Task: estimate the DFT-r2SCAN result for H transport along the Σ9 (114) symmetric [1$\bar{1}$0]-tilt grain boundary in face-centered cubic Rh (remark: this method missed its lab check).
Answer: segregation energy from the energetically most favorable site in bulk rhodium (negative if exothermic) -0.21 eV